DFT results

[HSE06 on r²SCAN geometries] low-density amorphous InGaZnO4 (5.24 g/cm³), H atom (neighbours Ga at 1.63 Å (which has 3 O), Zn at 1.75 Å (3 O); nearest O at 2.68 and 2.74 Å) at interstitial H (charge -1; as H on metal; nearest metals Ga at 1.6 Å, Zn at 1.7 Å, In at 3.3 Å, Ga at 3.4 Å and In at 3.4 Å) (remark: such values missed their lab check, which had only other elements; a learned potential made the glass; usually not the lowest form at this charge): electric quadrupole coupling constant C_Q of the ²H nucleus = 0.054 MHz, asymmetry parameter η of the electric field gradient tensor = 0.78